DFT results

PBEsol predicts that chromium dinitride (CrN2) (P63/mmc) (remark: without LO-TO splitting) has a top zone-centre optical mode of 1216 cm⁻¹.
BEEF-vdW predicts that BiAsSe (C2/m) (at 2 gigapascals) (remark: without LO-TO splitting) has a top zone-centre optical mode of 212 cm⁻¹.
N12 predicts that PdNaCsH2 (R3m) (remark: without LO-TO splitting) has a top zone-centre optical mode of 1838 cm⁻¹.
rVV10 gives AlGa2Te3 (C2/m) (under uniaxial strain of -2.4% in the [010] direction) (remark: without LO-TO splitting) a top zone-centre optical mode of 359 cm⁻¹.